Task: estimate the r2SCAN meta-GGA result for monoclinic Y3PAs2 in C2/m.
Answer: average volume per atom 24 Å³/atom

Q: What does PBEsol+DMFT give for a neutral W-on-Cr antisite defect (W_Cr) in cubic WCr4Al in F-43m (supercell size: 24 atoms)?
A: The maximum PM-phase persistent d-shell moment is 0.140 μB and the largest instantaneous d-shell magnetic moment is 1.914 μB.

Q: What does r2SCAN meta-GGA give for cubic ordered Mg0.75Hg0.25Te in P-43m?
A: The average volume per atom is 34 Å³/atom.

Task: estimate the r2SCAN meta-GGA result for the tetragonal Ti5Co4Al(110) surface in P4/mmm (4.1 Å slab) (remark: doubtful).
Answer: magnetization M 0.1 Bohr magnetons per atom

Task: estimate the r2SCAN meta-GGA result for the tetragonal MoSn2O6(001) surface in P42/mnm (4.9 Å slab).
Answer: E_surf 1.6 J m-2

Task: estimate the r2SCAN meta-GGA result for a neutral Zn vacancy (V_Zn) (site 2 of 6) in rhombohedral MgZn6Se5Te2 in R3m (supercell size: 42 atoms).
Answer: theoretical occupied-unoccupied gap 0.000 eV

Q: What does HISS give for the orthorhombic LuB2C(010) surface in Pbam (13.5 Å slab) (remark: doubtful: it includes the strain energy of another functional's geometry)?
A: The E_surf is 3.3 J m-2.

Task: estimate the HSE06 hybrid DFT result for the orthorhombic Pt5Cu2Ga(100) surface in Pbam (13.4 Å slab).
Answer: work function 4.9 eV

Q: What does GGA-PBEsol give for cubic HfTiMnRu in F-43m?
A: The DOS near EF (about ±0.4 eV) is 0.853 states/eV per atom, the spin polarization near the Fermi level is -22.67 %, the largest atomic spin magnetic moment is 0.429 μB, the magneto-crystalline anisotropy energy per atom (positive values indicate an easy axis) is 0.000 meV per atom, the magnetocrystalline anisotropy energy per unit volume (positive values favor an easy axis) is 0.000 MJ/m³ and the local orbital moment on the most magnetic species is 0.015 μB.

Q: What does GGA-PBEsol give for the orthorhombic CaBi2O4(010) surface in Fdd2 (8.9 Å slab)?
A: The theoretical Eg^dir is 2.356 eV.

Q: What does r2SCAN+D3(BJ)-ATM give for the zeta-V4C3(10-11) surface (5.0 Å slab)?
A: The DOS near EF (about ±0.2 eV) is 0.556 states/eV per atom.

Task: estimate the GGA-PBEsol result for Co replacing Mn (Co_Mn) in cubic MnRh2Al in Fm-3m (1-in-8 replacement).
Answer: DOS near EF (about ±0.4 eV) 0.638 states/eV per atom, spin polarization near the Fermi level 49.80 %, net spin magnetic moment per cell 31.72 μB and largest atomic spin magnetic moment 3.445 μB

Q: What does HSE06 hybrid DFT give for the (010) surface of Ag2SnSe3 in Cmc21 (7.3 Å film)?
A: The ionization potential (IP) is 6.0 eV.

Task: estimate the r2SCAN+rVV10 result for the (010) surface of MoInO4 in Cmmm (13.6 Å film).
Answer: largest atomic spin magnetic moment 0.680 μB

Task: estimate the HSE06 hybrid DFT result for rhombohedral Zr2Nb3Fe in R-3m.
Answer: DOS near EF (about ±0.4 eV) 0.597 states/eV per atom

Task: estimate the GGA-PBEsol result for Cu substituting for Co in Ru5Co in P-3m1 (25% Cu).
Answer: DOS near EF (about ±0.4 eV) 0.901 states/eV per atom, spin polarization near the Fermi level -2.27 % and largest atomic spin magnetic moment 1.198 μB

Task: estimate the MACE-MPA-0 (machine-learned potential) result for a neutral Ga-on-Al antisite defect (Ga_Al) (site 3 of 3) in tetragonal Ba2Ga3Al4Ge in P-4m2 (40-site supercell, all Δμ = 0 relative to the elemental phases).
Answer: formation energy E_f -0.2 eV

Task: estimate the HSE06 hybrid DFT result for F substituting for O (4-fold site) in Y2Zr2O7 in C2/m (1 in 21).
Answer: theoretical maximum bandgap in the neighbourhood of the Fermi energy 4.231 eV, theoretical occupied-unoccupied gap 1.259 eV, net spin magnetic moment per cell 1 μB and largest atomic spin magnetic moment 0.183 μB

Task: estimate the r2SCAN+SOC result for Ta replacing Hf (Ta_Hf) (4-fold site) in trigonal Hf6PdAs2 in P31m (1-in-18 replacement) (remark: doubtful: it includes the strain energy of another functional's geometry).
Answer: ΔE_sub 0.5 eV

Task: estimate the vdW-DF-cx result for Sc replacing Hf (Sc_Hf) in cubic La2Hf3O9 in I23 (1-in-6 replacement) (remark: doubtful: it includes the strain energy of another functional's geometry).
Answer: ΔE_sub 2.4 eV

Task: estimate the PET-OMAD-S (machine-learned potential) result for the orthorhombic Ga3N2P(100) surface in Imm2 (5.1 Å slab).
Answer: E_surf 1.2 J m-2

Q: What does r2SCAN meta-GGA give for an atomically thin sheet of monoclinic ZrSn2PtSe8 in C2 (1-layer)?
A: The theoretical Eg^dir is 1.015 eV.

Q: What does optB86b-vdW give for an atomically thin sheet of rhombohedral Bi2S2Te in R-3m (1-layer)?
A: The electron affinity is 5.0 eV.

Q: What does BEEF-vdW give for Ca replacing Fe (Ca_Fe) in tetragonal iron disilicide (1-in-8 replacement)?
A: The DOS near EF (about ±0.4 eV) is 0.459 states/eV per atom, the spin polarization near the Fermi level is 21.83 %, the net spin magnetic moment per cell is 2.761 μB and the largest atomic spin magnetic moment is 0.635 μB.